{"formula": "hexagonal KO₆ScSe₂", "sg": "P6₃mc", "xc": "r2SCAN shifted to the HSE06 gap", "no(589 nm)": 1.87, "refractive index along the c axis at 589 nm": 1.69}
{"formula": "trigonal Br₁₈CsErTa₆", "sg": "P-31c", "xc": "r2SCAN+rVV10", "magnitude of CQ(Ta) [MHz]": 375, "position of the highest-frequency peak in the tantalum NQR spectrum [MHz]": 79.9}
{"formula": "trigonal CrEu₆S₁₄Si₂", "sg": "P3", "xc": "DFT (r2SCAN)", "nearest-neighbour bond length d(Si–S) [Å]": 2.09, "nearest-neighbour bond length d(Cr–S) [Å]": 2.43, "nearest-neighbour bond length d(Eu–S) [Å]": 2.79}
{"formula": "rhombohedral Ga₂HgI₂", "sg": "R-3m", "xc": "r2SCAN + spin-orbit coupling", "VB spin splitting [meV]": 0.00, "spin-splitting parameter α of the valence band [eV Å]": 0.00, "spin-orbit-induced spin splitting in the conduction band [meV]": 0.00, "conduction band spin splitting parameter αc [eV Å]": 0.00}
{"formula": "rhombohedral ordered Hf₀.₂₅Zr₀.₇₅Fe₂", "sg": "R3m", "xc": "DFT (r2SCAN)", "shear modulus [GPa]": 88.2, "Young modulus [GPa]": 219, "lateral contraction ratio ν": 0.24, "density ρ [g/cm3]": 8.40, "inverse volume compressibility [GPa]": 140, "universal elastic anisotropy index": 0.10}
{"formula": "YAg4Si2", "sg": "Cmmm", "xc": "DFT (r2SCAN)", "lightness (L*)": 74, "CIE a*": 7, "b*": 3, "C*ab": 7}
{"formula": "orthorhombic H₄MgRb₂", "sg": "Pnma", "xc": "DFT (r2SCAN)", "Rb 4p orbital occupancy per atom": 6.0, "VBM-referenced center of mass of the occupied Rb 4p partial DOS [eV]": -9.88, "H 1s orbital occupancy per atom": 1.6, "VBM-referenced center of mass of the occupied H 1s partial DOS [eV]": -0.68}
{"formula": "Zn6Ga12Sn", "sg": "R-3m", "xc": "DFT (r2SCAN)", "DOS at the Fermi level [per eV per atom]": 0.35}
{"formula": "monoclinic AgAlSTe", "sg": "Cc", "xc": "r2SCAN+rVV10", "shear modulus [GPa]": 18.2, "Young modulus [GPa]": 49.5, "lateral contraction ratio ν": 0.36, "density ρ [g/cm3]": 4.85, "inverse volume compressibility [GPa]": 58.8, "universal elastic anisotropy index": 1.0}
{"formula": "orthorhombic Al₂GeY₂", "sg": "Cmcm", "xc": "DFT (r2SCAN)", "closest Al–Al contact distance [Å]": 2.51, "nearest-neighbour bond length d(Al–Ge) [Å]": 2.51, "nearest-neighbour bond length d(Y–Ge) [Å]": 2.99, "nearest-neighbour bond length d(Y–Al) [Å]": 3.08}
{"formula": "Sr2Ag4SnBi3", "sg": "P-4m2", "xc": "r2SCAN+rVV10", "small-sphere absorption in water over the 400–700 nm range [μm²/μm³]": 16, "small-sphere absorption in water over the 700–1350 nm range [μm²/μm³]": 8.6}
{"formula": "CaAgGa4", "sg": "Cmcm", "xc": "DFT (r2SCAN)", "shear modulus [GPa]": 28.7, "Young modulus [GPa]": 74.8, "lateral contraction ratio ν": 0.30, "density ρ [g/cm3]": 6.10, "inverse volume compressibility [GPa]": 62.8, "universal elastic anisotropy index": 0.49}